DFT results

Compound  Space group  Case  Functional  Remark  Result
orthorhombic Ti2NbVO8 (titanium niobium vanadium oxide)  Cmm2  -  RPBE  -  density of states within about 0.4 eV of the Fermi energy 0.379 states/eV per atom; degree of spin polarisation around E_F 79.00 %; maximum local spin moment 1.481 μB
NaNbOH3  P-1  -  GGA-PBEsol  -  density of states within about 0.4 eV of the Fermi energy 0.173 states/eV per atom
orthorhombic WTi2VSe8 (tungsten titanium vanadium selenide)  Cmm2  -  r²SCAN+rVV10  -  density of states within about 0.4 eV of the Fermi energy 0.503 states/eV per atom; degree of spin polarisation around E_F 52.46 %; maximum local spin moment 1.918 μB
HfNbC2  P4/mmm  -  LDA  -  density of states within about 0.4 eV of the Fermi energy 0.305 states/eV per atom
hexagonal Pb5As3H  P63/mcm  -  LDA  doubtful  density of states within about 0.4 eV of the Fermi energy 0.303 states/eV per atom
tetragonal Ti-Ta-Co compound TiTa2Co9  P4/mmm  at 10 GPa  LAK  -  density of states within about 0.4 eV of the Fermi energy 0.711 states/eV per atom
monoclinic Cs2K2NCl  Pm  on the lattice of Cs2Rb2NCl  GGA-PBEsol  -  density of states within about 0.4 eV of the Fermi energy 0.288 states/eV per atom
antiperovskite Mn3PdN  -  no spin  r²SCAN  -  density of states within about 0.4 eV of the Fermi energy 1.395 states/eV per atom
monoclinic Ni-Au-Ag-In compound NiAuAg6In4  Cm  -  WC  -  density of states within about 0.4 eV of the Fermi energy 0.350 states/eV per atom
monoclinic AlZrTaC3 (aluminum zirconium tantalum carbide)  C2/c  -  LDA  -  density of states within about 0.4 eV of the Fermi energy 0.211 states/eV per atom
orthorhombic Ta-Nb-Mo-Al compound TaNbMo2Al12  Pmmm  +3% biaxial strain in the (001) plane  r²SCAN  -  density of states within about 0.4 eV of the Fermi energy 0.374 states/eV per atom; mean in-plane stress (negative in compression) 8.602 GPa
Ta4NbVC2N4  P3m1  -  GGA-PBEsol  -  density of states within about 0.4 eV of the Fermi energy 0.425 states/eV per atom